First-principles data

## LaGd2In (space group P4/mmm)
r2SCAN results
remark: not the ground state
lowest optical phonon at the zone centre (negative if imaginary): -59.18 cm⁻¹

## BiCa2InS5 (space group Cmc2_1)
PBEsol results
transverse speed of sound in a polycrystal: 2.233 km/s
elastic Debye temperature: 262.6 K